Calculated properties

compound	symmetry	system	theory	remark	result
(100)-oriented AgW surface	Cmme, no. 67	thickness t = 7.9 Å	v2-sregTM	-	density of states within about 0.2 eV of the Fermi level 0.448 states/eV per atom
Se3SnTeZr	Cc, no. 9	-	r²SCAN+D3(BJ)	doubtful: it includes the strain energy of another functional's geometry	formation energy -0.85 eV per atom
In2N6Sc3Y	P3m1, no. 156	point defect O(N) (site 1 of 6), substitution level 1/24	r²SCAN+rVV10	doubtful: it includes the strain energy of another functional's geometry	substitution energy -2.96 eV
α′-Ag3In	-	point defect Ga(In), substitution level 1/8	DFT-LDA	doubtful	density of states within about 0.4 eV of the Fermi level 0.334 states/eV per atom
CN5Nb4Ta2	Pmm2, no. 25	point defect Sb(Ta) (next to 6 N), substitution level 1/8	r²SCAN+SOC	doubtful: it includes the strain energy of another functional's geometry	substitution energy 6.09 eV
CaLa2Ag6	P6/mmm	neutral Ag vacancy, 27-atom cell, from the pure elements	optB88-vdW	doubtful: it includes the strain energy of another functional's geometry	formation energy 0.82 eV
quaternary Heusler CoCrFeGe	-	-	BEEF-vdW	doubtful: it includes the strain energy of another functional's geometry	formation energy -0.03 eV per atom
CdS2TeZn2	Imm2, no. 44	point defect Br(Te), substitution level 1/5	MS-B86bl	doubtful: it includes the strain energy of another functional's geometry	substitution energy 0.50 eV
B2 barium telluride	-	point defect Te(i)⁰, Ba-rich limit, 32-atom supercell	WC	doubtful: it includes the strain energy of another functional's geometry	formation energy 3.63 eV
iron(II) fluoride	-	(001) film, roughly 10 Å in thickness, outermost F sites occupied by Cl	HSE06 hybrid DFT	-	magnetic moment 1.33 μB per atom
AgBC4N4	P-43m	Ca substituting for Ag, 1 in 4	DFT (PBEsol)	-	substitution energy -2.51 eV
Mn3Al10	P63/mmc	Co substituting for Mn, 1 in 6	TM	-	density of states within about 0.4 eV of the Fermi level 0.454 states/eV per atom; spin polarisation near the Fermi level -3.39 %; net spin moment of the cell 7.156 μB; largest spin moment on one atom 1.672 μB
Hg2Pb4SnTe8Zn	C2/m, no. 12	-	r2SCAN meta-GGA	-	computed band gap 0.00 eV
wolframite-type MgMoO4	P2/c	Ag substituting for Mo, 12.5% Ag	r2SCAN meta-GGA	-	net spin moment of the cell 1 μB; largest spin moment on one atom 0.417 μB
MnCr2TiSe6	R3	Sn substituting for Cr (site 1 of 2), 1 in 6	SCAN+rVV10	-	net spin moment of the cell 1 μB; largest spin moment on one atom 4.272 μB
(010)-oriented LuNbO6Sr2 double perovskite surface	-	thickness t = 8.7 Å	r2SCAN meta-GGA	-	electron affinity 2.50 eV